{"formula": "gaseous [MgF2]2", "case": "name: magnesium difluoride dimer", "xc": "ωB97X-D3(BJ)", "per-atom Mg Hirshfeld charge [e]": 0.75, "minimum Hirshfeld charge on a single F atom [e]": -0.44, "highest Hirshfeld charge on any F atom [e]": -0.31}